DFT results

Crystal & Space group & Case & Theory & Remark & Result \\
\hline
intermetallic Ag2Al & P4/nmm & (100)-oriented surface, 4.3 Å thick layer & WC & doubtful & density of states within about 0.2 eV of the Fermi level 0.384 states/eV per atom \\
ordered Hf0.8Zr0.2C & I4/m & - & DFT-r2SCAN & - & density of states within about 0.2 eV of the Fermi level 0.117 states/eV per atom \\
intermetallic Sc5PdNi4 & P4/mmm & (110)-oriented surface, 8.9 Å thick layer & AM05 & - & density of states within about 0.2 eV of the Fermi level 0.689 states/eV per atom \\
Pt3Sn4 & C2/m & (001) surface, 10.8 Å film & HISS & - & density of states within about 0.2 eV of the Fermi level 0.385 states/eV per atom \\
ordered GaAs0.5Sb0.5 & P21 & - & DFT-PBEsol & - & density of states within about 0.2 eV of the Fermi level 0.384 states/eV per atom \\
intermetallic TiPdAu2 & Pmmn & (100)-oriented surface, 9.4 Å thick layer & DFT-r2SCAN & - & density of states within about 0.2 eV of the Fermi level 0.736 states/eV per atom \\
intermetallic GaSn2Bi & I-42d & (110)-oriented surface, 6.8 Å thick layer & WC & - & density of states within about 0.2 eV of the Fermi level 0.242 states/eV per atom \\
intermetallic LaPd2Sn2 & C2/m & (010)-oriented surface, 6.8 Å thick layer & DFT-PBEsol & - & density of states within about 0.2 eV of the Fermi level 0.682 states/eV per atom \\
ThBrCl & P21/m & - & HSE06+D3(BJ) & doubtful & density of states within about 0.2 eV of the Fermi level 0.279 states/eV per atom \\
intermetallic Ca2Pd3 & Cmce & (110)-oriented surface, 7.0 Å thick layer & DFT-PBEsol & - & density of states within about 0.2 eV of the Fermi level 0.446 states/eV per atom \\
intermetallic Ru3Ir & P63/mmc & (0001)-oriented surface, 8.6 Å thick layer & r²SCAN+rVV10 & - & density of states within about 0.2 eV of the Fermi level 1.066 states/eV per atom \\
intermetallic FeCoNi & Pnma & (001)-oriented surface, 3.7 Å thick layer & DFT-PBEsol & - & density of states within about 0.2 eV of the Fermi level 1.414 states/eV per atom; spin polarisation near the Fermi level -78.97 %; largest spin moment on one atom 2.981 μB \\
RuNi4Ga5 & P4/mmm & (110) surface, 8.3 Å film & DFT-r2SCAN & - & density of states within about 0.2 eV of the Fermi level 0.564 states/eV per atom \\
Co5Si & P4/mmm & (110) surface, 7.3 Å film & DFT-PBEsol & - & density of states within about 0.2 eV of the Fermi level 0.998 states/eV per atom; spin polarisation near the Fermi level -62.68 %; largest spin moment on one atom 1.861 μB \\
intermetallic BaCaPt2Ga2 & P-3m1 & (11-20)-oriented surface, 4.4 Å thick layer & DFT-PBEsol & doubtful & density of states within about 0.2 eV of the Fermi level 0.292 states/eV per atom \\
intermetallic VRh3 & P63/mmc & - & vdW-DF-cx & - & density of states within about 0.2 eV of the Fermi level 0.649 states/eV per atom \\
intermetallic BaSr2In3 & - & film, in (101) orientation,, parent-cubic {310} orientation, thickness of about 8 Å, with replacement of the outermost indium by thallium & TASK & - & density of states within about 0.2 eV of the Fermi level 0.566 states/eV per atom \\
intermetallic Ir2Ni5Ga & Fmmm & (110)-oriented surface, 4.2 Å thick layer & DFT-r2SCAN & - & density of states within about 0.2 eV of the Fermi level 0.959 states/eV per atom; spin polarisation near the Fermi level -44.17 %; largest spin moment on one atom 0.895 μB \\
intermetallic TiAu2Zn2 & Cmcm & (110)-oriented surface, 8.2 Å thick layer & DFT-HSE06 & - & density of states within about 0.2 eV of the Fermi level 0.459 states/eV per atom \\
intermetallic MgYNiCu & F-43m & (110)-oriented surface, 11.4 Å thick layer & HISS+SOC & - & density of states within about 0.2 eV of the Fermi level 0.545 states/eV per atom \\
SrMgPd4Sn2 & R-3m & (11-20) surface, 9.0 Å film & DFT-PBEsol & doubtful & density of states within about 0.2 eV of the Fermi level 0.461 states/eV per atom \\
Ta2NbWC3 & R3m & (11-20) surface, 4.6 Å film & optPBE-vdW & - & density of states within about 0.2 eV of the Fermi level 0.471 states/eV per atom \\
Ti2Ru & Cmcm & (110) surface, 8.9 Å film & DFT-r2SCAN & - & density of states within about 0.2 eV of the Fermi level 0.914 states/eV per atom \\
intermetallic Ni4Cu5 & I4/mmm & (110)-oriented surface, 10.5 Å thick layer & r²SCAN+rVV10 & - & density of states within about 0.2 eV of the Fermi level 0.779 states/eV per atom; spin polarisation near the Fermi level -60.91 %; largest spin moment on one atom 0.835 μB \\
CaZnGa3 & I-4m2 & (100) surface, 4.2 Å film & r²SCAN+D4 & doubtful & density of states within about 0.2 eV of the Fermi level 0.371 states/eV per atom \\
TaRu3Si2 (tantalum ruthenium silicide) & P4/mmm & (110)-oriented surface, 8.2 Å thick layer & r²SCAN+SOC & - & density of states within about 0.2 eV of the Fermi level 0.495 states/eV per atom \\
Au3Sb2 & Pbam & - & DFT-r2SCAN & doubtful & density of states within about 0.2 eV of the Fermi level 0.364 states/eV per atom \\
intermetallic Cr2Rh5 & - & film, in (001) orientation,, film thickness ca. 10 Å, Miller–Bravais indices {11-23} in the hexagonal parent, Ni substitution at the outermost Rh positions & DFT-r2SCAN & doubtful & density of states within about 0.2 eV of the Fermi level 1.049 states/eV per atom; spin polarisation near the Fermi level 38.17 %; largest spin moment on one atom 3.591 μB \\
AgSbSe3 & C2/m & (100) surface, 13.6 Å film & DFT (LDA) & - & density of states within about 0.2 eV of the Fermi level 0.587 states/eV per atom \\
intermetallic BaNiCu2 & R-3m & (11-20)-oriented surface, 4.2 Å thick layer & DFT-r2SCAN & - & density of states within about 0.2 eV of the Fermi level 0.677 states/eV per atom \\
LaIrPtSi2 & P4/nmm & - & N12-SX & - & density of states within about 0.2 eV of the Fermi level 0.236 states/eV per atom \\
intermetallic RhNiCu2 & C2/m & (010)-oriented surface, 6.4 Å thick layer & DFT-PBEsol & - & density of states within about 0.2 eV of the Fermi level 1.272 states/eV per atom; spin polarisation near the Fermi level -39.78 %; largest spin moment on one atom 0.719 μB \\